Simulation summary

PW91 run on CsCl-type ruthenium monosilicide [No. 221] finished: N(E) within ~0.2 eV of EF = 0.133 states/eV per atom
optB88-vdW run on Hf5S6Se2Te2 [No. 8], -1% uniaxial strain along [100] (remark: doubtful) finished: N(E) within ~0.4 eV of EF = 0.115 states/eV per atom
MS2 run on LaY2N3 [P-3m1] finished: electron effective mass m* = 0.16 m0
PBEsol run on SiO2 [Ima2] finished: unit-cell parameter a = 9.875 Å, lattice parameter b = 8.572 Å, lattice parameter c = 5.118 Å, ρ = 1.842 g/cc, mean distance to the closest neighbouring atom = 1.616 Å, minimum distance from Si to any other atom = 1.610 Å; vs experiment: SiO2 (hexagonal quartz-like): density 2.65 g/cm³
HSE06@PBE run on W2Mo2S7Se [No. 6], -1% uniaxial strain along [010] finished: theoretical minimum vertical band gap = 1.798 eV
LDA run on hexagonal FeTe [P63/mmc], +1% uniaxial strain along [0001] finished: net magnetization = 1.0 μ_B/atom
PET-MAD-S 1.6 (machine-learned potential) run on Na2V3S6Te [No. 189] finished: cell volume per atom = 19 Å³ per atom
PBE run on A15 Zr3Au, -2% biaxial strain in the (110) plane finished: N(E) within ~0.2 eV of EF = 1.068 states/eV per atom, E(ε) − E(0) = 10.15 meV per atom, mean in-plane stress (negative in compression) = -4.105 GPa
HSE06@PBE run on MoW2Se6, atomically thin sheet finished: theoretical minimum vertical band gap = 2.088 eV
r2SCAN run on La2ScAl3O9 [P-3m1], on the lattice of La2YAl3O9 finished: mean distance to the closest neighbouring atom = 2.021 Å, Sc-site bond length averaged over the 12 nearest neighbours = 2.626 Å
PBEsol run on CoBi [No. 194] finished: heat of formation = 0.2 eV atom⁻¹
TPSS run on Al [I41/amd] finished: N(E) within ~0.2 eV of EF = 0.483 states/eV per atom, average band velocity magnitude at EF = 14.25 10⁵ m/s
PET-OMat-S (machine-learned potential) run on InScSTe2, atomically thin sheet, +2% biaxial strain in its plane (remark: without LO-TO splitting) finished: highest optical phonon frequency at Γ = 250 cm⁻¹
PET-OMAD-S (machine-learned potential) run on tausonite (strontium titanium oxide), +2.4% biaxial strain in the (110) plane, other dimensions held finished: E(ε) − E(0) = 16.85 meV per atom, mean in-plane stress (negative in compression) = 9.069 GPa
WC run on Hf2ZrTaSe8, atomically thin sheet, +1% uniaxial strain in its plane, at right angles to a shortest lattice vector, other dimensions held finished: N(E) within ~0.2 eV of EF = 0.312 states/eV per atom
r2SCAN+rVV10 run on vanadium(IV) selenide (VSe2), atomically thin sheet finished: net magnetization = 0.3 μ_B/atom